DFT results

[SCAN+rVV10] Mg3RhPt2In3 intermetallic (space group P31m), neutral Mg-on-In antisite defect, 54-atom cell, from the pure elements (remark: doubtful: it includes the strain energy of another functional's geometry): formation energy = -0.1 eV
[HSE06] Mg2Cd4HgSe7 (space group R3m), neutral Mg vacancy (site 2 of 2), 42-atom cell (remark: doubtful: the moment doesn't fit the electron count, so bands are partly filled on this k-mesh): calculated widest gap near the Fermi level = 0.932 eV, calculated gap between filled and empty levels = 0.000 eV, net spin moment of the cell = 1.649 μB, largest spin moment on one atom = 0.337 μB
[HSEsol] V4Cr5 intermetallic (space group I4/mmm), (100) surface plane, 8.6 Å film (remark: doubtful: it includes the strain energy of another functional's geometry): surface energy = 4.0 J/m²
[SCAN+rVV10] titanium silver carbide Ti7AgC8 (space group P4/mmm), far pair: density of states within about 0.4 eV of the Fermi level = 0.213 states/eV per atom
[PBEsol] FePd2Ni6 intermetallic (space group C2/m), (001) surface plane, 10.8 Å film: surface energy = 2.1 J/m²
[r²SCANh] barium zirconium iron oxide Ba3ZrFe2O9 (space group P-3m1), K at the Ba position (site 2 of 2), 1 in 9: net spin moment of the cell = 23 μB
[PET-OMAD-S (machine-learned potential)] IrPTe (space group P2_13): shear modulus (Hill average) = 97.40 GPa, Young's modulus (Hill average) = 243.0 GPa, elastic constant C11 = 321.2 GPa, elastic constant C12 = 79.63 GPa, elastic constant C44 = 84.32 GPa, Poisson's ratio (Hill average) = 0.247
[SOGGA] Cu (space group Fm-3m), Be substituting for Cu, 1.85% Be: density of states within about 0.4 eV of the Fermi level = 0.296 states/eV per atom
[HSEsol] VCo2Ga3 intermetallic (space group P4/mmm), Hg at the Ga position (13-fold site), 1 in 12: density of states within about 0.4 eV of the Fermi level = 0.298 states/eV per atom
[r²SCAN+rVV10] rubidium scandium telluride RbScTe2 (space group R3m), Se at the Te position (site 2 of 2), 1 in 14 (remark: doubtful: it includes the strain energy of another functional's geometry): substitution energy = -0.6 eV
[r²SCAN+D3(BJ)-ATM] Na2Li2SrP2 (space group R-3m), (11-20) surface, 8.8 Å film: ionization potential = 3.6 eV
[PBEsol] alpha-SrSiO3 (space group C2/c), Sc substituting for Sr (site 1 of 2), 1 in 6: net spin moment of the cell = 0.938 μB, largest spin moment on one atom = 0.479 μB